Computed values

We ran PET-MAD (a learned potential) on N hopping along Si¹⁺-B(for O)-Ga(for Si³⁺) at a Si(001)/SiO2 interface, model B (across 31: Si-O-Si 167°) at +8.5% strain and found that its reaction energy ΔE for the diffusion step is 0.154 eV and its activation energy for migration is 1.76 eV.